Computed values

1. amorphous In-Zn-O with In:Zn = 2:1, O atom (bonded to 4 In; 3.02 Å from the defect) at an O vacancy (charge +2; the missing O was bonded to 3 In and 1 Zn; nearest metals In at 2.3 Å, In at 2.3 Å, In at 2.6 Å, Zn at 2.7 Å and In at 3.3 Å): DFT-r2SCAN (remark: such values missed their lab check; a learned potential made the glass; includes a lasting rearrangement of the glass) quadrupole coupling C_Q of ¹⁷O 3.73 MHz, field-gradient asymmetry η 0.41
2. amorphous In-Ga oxide (In:Ga = 3:1), O atom (bonded to 4 In; 3.53 Å from the defect) at interstitial H (charge +1; as a hydroxyl; nearest metals In at 2.7 Å, In at 2.7 Å, In at 2.8 Å, In at 2.9 Å and In at 3.0 Å): LAK on r²SCAN geometries (remark: such values missed their lab check; a learned potential made the glass; includes a lasting rearrangement of the glass) quadrupole coupling C_Q of ¹⁷O -1.30 MHz
3. a-In–Ga–Zn–O with cation ratio In:Ga:Zn = 10:1:1, O atom (bonded to 4 In; 2.63 Å from the defect) at two interstitial H from a split H2 (charge 0; as one H on metal and a hydroxyl; the metals nearest to either H are In at 1.9 Å, In at 2.0 Å, In at 2.5 Å, In at 2.6 Å and In at 2.7 Å): HSE06 on r²SCAN geometries (remark: such values missed their lab check; a learned potential made the glass) quadrupole coupling C_Q of ¹⁷O 2.79 MHz
4. amorphous In-Zn-O with In:Zn = 1:5, O atom (bonded to 1 In and 3 Zn; 3.66 Å from the defect) at interstitial H (charge -1; as a hydroxyl; nearest metals Zn at 2.3 Å, Zn at 2.5 Å, Zn at 2.5 Å, Zn at 2.5 Å and In at 2.8 Å): HSE06 on r²SCAN geometries (remark: such values missed their lab check; a learned potential made the glass; it may ionize in a larger cell; metals trap two of the electrons, and in HSE06 such forms are almost never as stable as charge +1; includes a lasting rearrangement of the glass) quadrupole coupling C_Q of ¹⁷O -2.73 MHz
5. amorphous In-Ga-O with In:Ga = 1:2, O atom (bonded to 3 Ga; 2.33 Å from the defect) at an O vacancy holding one H (charge -1; as H on metal; the missing O was bonded to 2 Ga; nearest metals Ga at 1.4 Å, Ga at 1.7 Å, Ga at 2.6 Å, In at 2.9 Å and In at 3.5 Å): HSE06 on r²SCAN geometries (remark: such values missed their lab check; a learned potential made the glass; metals trap two of the electrons, and in HSE06 such forms are almost never as stable as charge +1) quadrupole coupling C_Q of ¹⁷O 4.52 MHz
6. amorphous In-Ga-Zn oxide (In:Ga:Zn = 3:2:1), O atom (bonded to 1 Ga and 2 Zn; 2.96 Å from the defect) at interstitial H (charge -1; as a hydroxyl; nearest metals Zn at 2.2 Å, Zn at 2.4 Å, Zn at 2.5 Å, In at 3.0 Å and In at 3.1 Å): HSE06 on r²SCAN geometries (remark: such values missed their lab check; a learned potential made the glass; the structure isn't a minimum in HSE06; it may ionize in a larger cell; metals trap two of the electrons, and in HSE06 such forms are almost never as stable as charge +1) quadrupole coupling C_Q of ¹⁷O 4.64 MHz
7. amorphous Ga-Zn-O with Ga:Zn = 2:1, O atom (bonded to 3 Ga; 3.60 Å from the defect) at interstitial H (charge +1; as a hydroxyl; nearest metals Ga at 2.4 Å, Zn at 2.5 Å, Zn at 2.6 Å, Ga at 2.7 Å and Ga at 3.0 Å): LAK on r²SCAN geometries (remark: such values missed their lab check; a learned potential made the glass; includes a lasting rearrangement of the glass) quadrupole coupling C_Q of ¹⁷O 3.71 MHz
8. amorphous In2O3, O atom (bonded to 3 In at 2.06 to 2.10 Å), defect-free, quenched sample 5: LAK on r²SCAN geometries (remark: such values missed their lab check; a learned potential made the glass) quadrupole coupling C_Q of ¹⁷O 4.76 MHz
9. amorphous In-Ga oxide (In:Ga = 2:1), O atom (bonded to 2 In and 1 Ga; 2.89 Å from the defect) at an O vacancy holding one H (charge +1; as H on metal; the missing O was bonded to 1 In and 2 Ga; nearest metals Ga at 1.8 Å, Ga at 2.0 Å, In at 2.6 Å, In at 3.3 Å and In at 3.3 Å): HSE06 on r²SCAN geometries (remark: such values missed their lab check; a learned potential made the glass) quadrupole coupling C_Q of ¹⁷O 3.83 MHz
10. a-In–Ga–Zn–O with cation ratio In:Ga:Zn = 1:1:4, O atom (bonded to 1 In and 4 Zn; to 1 In and 3 Zn without the defect; 2.95 Å from the defect) at interstitial H (charge +1; as a hydroxyl; nearest metals Zn at 2.4 Å, In at 2.5 Å, Zn at 2.5 Å, In at 2.6 Å and Zn at 2.7 Å): LAK on r²SCAN geometries (remark: such values missed their lab check; a learned potential made the glass; includes a lasting rearrangement of the glass) quadrupole coupling C_Q of ¹⁷O 2.33 MHz
11. amorphous Ga-Zn-O with Ga:Zn = 5:1, O atom (bonded to 3 Ga; 3.14 Å from the defect) at an O vacancy with two H 2.7 and 4.2 Å away (charge +2; as one H on metal and a hydroxyl; the missing O was bonded to 3 Ga; the metals nearest to the vacant site are Ga at 2.0 Å, Ga at 2.1 Å, Ga at 2.4 Å, Ga at 2.8 Å and Ga at 3.4 Å): LAK on r²SCAN geometries (remark: such values missed their lab check; a learned potential made the glass) quadrupole coupling C_Q of ¹⁷O 3.96 MHz
12. a-In–Ga–Zn–O with cation ratio In:Ga:Zn = 3:1:1, O atom (bonded to 2 In and 1 Ga; to 3 In and 1 Ga without the defect; 3.71 Å from the defect) at interstitial H (charge -1; as a hydroxyl; nearest metals Ga at 2.4 Å, Zn at 2.5 Å, In at 2.6 Å, In at 2.8 Å and In at 2.9 Å): LAK on r²SCAN geometries (remark: such values missed their lab check; a learned potential made the glass; it may ionize in a larger cell; metals trap two of the electrons, and in HSE06 such forms are almost never as stable as charge +1; includes a lasting rearrangement of the glass) quadrupole coupling C_Q of ¹⁷O 2.68 MHz
13. a-In–Ga–Zn–O with cation ratio In:Ga:Zn = 1:1:2, O atom (bonded to 2 In and 2 Zn; 2.87 Å from the defect) at an O vacancy (charge +2; the missing O was bonded to 4 In; nearest metals In at 2.3 Å, In at 2.4 Å, In at 2.4 Å, Zn at 2.8 Å and In at 3.3 Å): LAK on r²SCAN geometries (remark: such values missed their lab check; a learned potential made the glass; includes a lasting rearrangement of the glass) quadrupole coupling C_Q of ¹⁷O -2.26 MHz
14. amorphous Ga-Zn-O with Ga:Zn = 1:1, O atom (bonded to 1 Ga and 2 Zn; 3.20 Å from the defect) at interstitial H (charge -1; as a hydroxyl; nearest metals Zn at 2.3 Å, Zn at 2.5 Å, Zn at 2.6 Å, Zn at 2.6 Å and Ga at 2.8 Å): LAK on r²SCAN geometries (remark: such values missed their lab check; a learned potential made the glass; metals trap two of the electrons) quadrupole coupling C_Q of ¹⁷O 3.77 MHz
15. amorphous In-Zn-O with In:Zn = 1:2, O atom (bonded to 2 In and 2 Zn at 2.02 to 2.20 Å), defect-free, quenched sample 5: r²SCAN with semicore states (remark: such values missed their lab check; a learned potential made the glass) quadrupole coupling C_Q of ¹⁷O -3.15 MHz
16. amorphous Ga2O3, O atom (bonded to 4 Ga; 3.63 Å from the defect) at an O vacancy (charge 0; the missing O was bonded to 3 Ga; nearest metals Ga at 1.7 Å, Ga at 1.7 Å, Ga at 2.1 Å, Ga at 3.1 Å and Ga at 3.2 Å): HSE06 on r²SCAN geometries (remark: such values missed their lab check; a learned potential made the glass; the sign means little, as η is near 1) quadrupole coupling C_Q of ¹⁷O -2.38 MHz
17. amorphous InGaZnO4 with a low mass density of 5.53 g cm⁻³, O atom (bonded to 3 In; 3.17 Å from the defect) at an O vacancy with one H 2.7 Å away (charge -1; as H on metal; the missing O was bonded to 2 In and 1 Zn; the metals nearest to the vacant site are Zn at 1.7 Å, In at 1.7 Å, In at 2.3 Å, Zn at 3.2 Å and In at 3.3 Å): HSE06 on r²SCAN geometries (remark: such values missed their lab check; a learned potential made the glass; metals trap two of the electrons, and in HSE06 such forms are almost never as stable as charge +1) quadrupole coupling C_Q of ¹⁷O 4.04 MHz
18. amorphous In-Ga-Zn oxide (In:Ga:Zn = 1:2:1), O atom (bonded to 1 In and 3 Ga at 1.87 to 2.41 Å), defect-free, quenched sample 8: r²SCAN with semicore states (remark: such values missed their lab check; a learned potential made the glass) quadrupole coupling C_Q of ¹⁷O 3.63 MHz
19. amorphous In-Ga-O with In:Ga = 1:1, O atom (bonded to 2 In and 1 Ga; 3.33 Å from the defect) at an O vacancy holding one H (charge -1; as H on metal; the missing O was bonded to 1 In and 3 Ga; nearest metals In at 1.5 Å, Ga at 1.7 Å, Ga at 2.1 Å, Ga at 2.7 Å and Ga at 3.0 Å): HSE06 on r²SCAN geometries (remark: such values missed their lab check; a learned potential made the glass; metals trap two of the electrons, and in HSE06 such forms are almost never as stable as charge +1; includes a lasting rearrangement of the glass) quadrupole coupling C_Q of ¹⁷O 4.46 MHz
20. amorphous In-Ga oxide (In:Ga = 1:5), O atom (bonded to 3 Ga at 1.84 to 1.96 Å), defect-free, quenched sample 8: LAK on r²SCAN geometries (remark: such values missed their lab check; a learned potential made the glass) quadrupole coupling C_Q of ¹⁷O 5.82 MHz
21. a-In–Ga–Zn–O with cation ratio In:Ga:Zn = 2:1:2, O atom (bonded to 2 In, 1 Ga and 1 Zn; 2.60 Å from the defect) at interstitial H (charge -1; as H on metal; nearest metals Zn at 1.6 Å, Ga at 1.8 Å, In at 2.8 Å, In at 3.1 Å and In at 3.3 Å): DFT-r2SCAN (remark: such values missed their lab check; a learned potential made the glass; usually not the lowest form at this charge) quadrupole coupling C_Q of ¹⁷O -2.80 MHz, field-gradient asymmetry η 0.48
22. amorphous In-Ga-Zn oxide (In:Ga:Zn = 1:4:1), O atom (bonded to 1 In and 2 Ga; 2.54 Å from the defect) at an O vacancy (charge +2; the missing O was bonded to 2 Ga and 1 Zn; nearest metals Ga at 2.1 Å, Ga at 2.4 Å, Ga at 2.8 Å, Ga at 3.0 Å and Zn at 3.2 Å): LAK on r²SCAN geometries (remark: such values missed their lab check; a learned potential made the glass) quadrupole coupling C_Q of ¹⁷O 5.75 MHz
23. amorphous Ga-Zn-O with Ga:Zn = 1:5, O atom (bonded to 1 Ga and 2 Zn; 3.01 Å from the defect) at interstitial H (charge -1; as a hydroxyl; nearest metals Zn at 2.5 Å, Zn at 2.5 Å, Zn at 3.3 Å, Zn at 3.4 Å and Zn at 3.6 Å): HSE06 on r²SCAN geometries (remark: such values missed their lab check; a learned potential made the glass; it may ionize in a larger cell; metals trap two of the electrons, and in HSE06 such forms are almost never as stable as charge +1) quadrupole coupling C_Q of ¹⁷O 5.19 MHz
24. amorphous In-Ga-Zn oxide (In:Ga:Zn = 1:3:6), O atom (bonded to 1 Ga and 2 Zn; 3.30 Å from the defect) at an O vacancy (charge 0; the missing O was bonded to 1 Ga and 3 Zn; nearest metals Zn at 1.5 Å, Ga at 1.6 Å, Zn at 2.0 Å, Zn at 2.7 Å and Zn at 3.5 Å): HSE06 on r²SCAN geometries (remark: such values missed their lab check; a learned potential made the glass) quadrupole coupling C_Q of ¹⁷O 4.31 MHz